DFT results

Crystal	Symmetry	Theory	Bulk modulus B0 [GPa]
SnInLaCa	Amm2	DFT (PBEsol)	49
Co4Fe3	R3	EAM (force field)	151
ordered Fe5Sn0.5Si0.5	C2/m	SevenNet-l3i5 (machine-learned potential)	128
InAg6Sb	I4/mmm	hybrid DFT (HSE06)	75